Compound & Space group & System & Functional & Remark & Result \\
\hline
carbon dioxide & P42/mnm, tetragonal & under an applied pressure of 4 GPa & CHGNet 0.3.0+D3(BJ) (machine-learned potential) & doubtful: it relaxed to a cell whose proportions differ from the given one's by over 8% & wavenumber of the lowest-lying optical phonon at the Brillouin zone centre (negative if imaginary) 116.2 cm⁻¹ \\
M'-yttrium tantalate & - & shear strain of +2.4% between the [010] and [001] directions & DFT-PBEsol & - & harmonic average of the effective mass of holes over crystal directions 1.836 m_e; strain energy per atom 1.366 meV per atom; shearing stress 1.506 GPa \\